We ran r2SCAN on NbIn2 (P4/mmm) and found that its reflection dip wavelength λ_dip is 720 nm and its reflectance at the dip minimum is 45 %.
When monoclinic Ti4PTe5 (C2/m) is calculated with r2SCAN, the reflection dip wavelength λ_dip is 530 nm and the reflectance at the dip minimum is 36 %.
When tau-Ta2Ni21B6 is calculated with r2SCAN, the reflection dip wavelength λ_dip is 690 nm and the reflectance at the dip minimum is 53 %.
We ran r2SCAN on trigonal YGaSn (P3m1) and found that its reflection dip wavelength λ_dip is 510 nm and its reflectance at the dip minimum is 49 %.
When monoclinic La5BiS4 (C2/m) is calculated with r²SCAN+rVV10, the reflection dip wavelength λ_dip is 610 nm and the reflectance at the dip minimum is 17 %.
We ran r²SCAN+rVV10 on orthorhombic La4BiSe3 (Pmmm) and found that its reflection dip wavelength λ_dip is 700 nm and its reflectance at the dip minimum is 17 %.
We ran r2SCAN on Ho2Pd2Pb (P4/mbm) and found that its reflection dip wavelength λ_dip is 540 nm and its reflectance at the dip minimum is 49 %.
When La2Rh3Pt (R-3m) is calculated with r2SCAN, the reflection dip wavelength λ_dip is 470 nm and the reflectance at the dip minimum is 52 %.
When ScRuCu4 (F-43m) is calculated with r2SCAN, the reflection dip wavelength λ_dip is 420 nm and the reflectance at the dip minimum is 56 %.
When orthorhombic Ta4Nb3W (Pmna) is calculated with r2SCAN, the reflection dip wavelength λ_dip is 570 nm and the reflectance at the dip minimum is 48 %.
We ran r2SCAN on CaZn2Sn2 (P21/m) and found that its reflection dip wavelength λ_dip is 620 nm and its reflectance at the dip minimum is 53 %.
When tetragonal La2Pt4Ga3P (P-4m2) is calculated with r2SCAN, the reflection dip wavelength λ_dip is 570 nm and the reflectance at the dip minimum is 45 %.
When hexagonal ZrPt2Zn3 (P6/mmm) is calculated with r2SCAN, the reflection dip wavelength λ_dip is 540 nm and the reflectance at the dip minimum is 49 %.
We ran r2SCAN on YPt2In3 (P6/mmm) and found that its reflection dip wavelength λ_dip is 600 nm and its reflectance at the dip minimum is 44 %.
We ran r2SCAN on TmAsS (Pnma) and found that its reflection dip wavelength λ_dip is 420 nm and its reflectance at the dip minimum is 31 %.
We ran r2SCAN on tetragonal TiVSb (I4/mmm) and found that its reflection dip wavelength λ_dip is 440 nm and its reflectance at the dip minimum is 39 %.